First-principles data

compound  system  theory  remark  Bader charge of O (ground state) [e]  Bader charge of O (with the core hole, counting its charge) [e]
amorphous Al2O3 surface at a coverage of 7.2 OH per nm²  surface O atom (bonded to 2 H and Al; donating an H bond to O; 0.1 Å below the adsorbate-free surface's top heavy atom) beside reacted MeSO3H (split into CH3O3S (on Al) and H (on O)), areal coverage of 0.90 per square nanometer  r²SCAN on r²SCAN+rVV10 geometries  one small patch, and a learned potential made the glass; the surface is metastable, as it has a lower form; other products may be lower  -1.35  -0.98